Computed values

| compound | space group | system | method | D(E) averaged from about 0.4 eV below to about 0.4 eV above EF [states/eV per atom] |
|---|---|---|---|---|
| Mg₇Sc | Fm-3m | Hf at the Sc position, site fraction 1/8 | PBEsol | 0.735 |
| SrCaIr2Si2 | P4mm | Ni substituting for Ir, 1 in 8 | HSE06 | 0.365 |
| SrLaAg₁₀ | Pmmm | neutral La self-interstitial, periodic cell with 24 atoms | r2SCAN | 0.536 |
| NiAs-type IrSn | P6₃/mmc | Bi at the Ir position, x_Bi = 16.7% | r²SCAN+D3(BJ) | 0.457 |
| Nb (niobium metal) | Fd-3m | - | r²SCAN+SOC | 1.007 |
| Sc₄Cu₂ZnAl | R-3m | neutral Cu vacancy defect, periodic cell with 32 atoms | PBEsol | 0.922 |
| MoAl5 | R-3c | Pt substituting for Mo, 1 in 8 | r2SCAN | 0.289 |
| Zr₆NO | P-31c | - | r2SCAN | 0.621 |